compound, space group, system, theory, remark, result
tetragonal strontium hafnium oxide, -, "rhenium substitutional on strontium (Re(Sr)), 1-in-6 replacement", PBEsol, "doubtful: the cell, or its vacuum, may be too small for this result", average bond length at the dopant site (8 nearest neighbors) 2.620 Å
NiSi2, Fm-3m, "Zr substituting for Ni, 1 in 8", r²SCAN, -, average bond length at the dopant site (8 nearest neighbors) 2.630 Å; change in cell volume per atom 6.268 %